First-principles data

Compound  Symmetry  Case  Functional  Result
GeO2  C2221  +1% biaxial strain in the (001) plane  PBEsol  strain energy per atom 0.275 meV per atom; mean in-plane stress σ_∥ (positive = tensile) 0.600 GPa
Heusler FeCo2In  Fm-3m  +1.5% biaxial strain parallel to (001)  PET-OMat-S (machine-learned potential)  strain energy per atom 2.770 meV per atom; mean in-plane stress σ_∥ (positive = tensile) 2.263 GPa
trigonal CdGePCl  P3m1  -  LDA  average DOS within approximately ±0.2 eV of the Fermi level 0.249 states/eV per atom
ZnTe  -  +2% biaxial strain parallel to (001)  r2SCAN+D3(BJ)  strain energy per atom 4.656 meV per atom; mean in-plane stress σ_∥ (positive = tensile) 1.275 GPa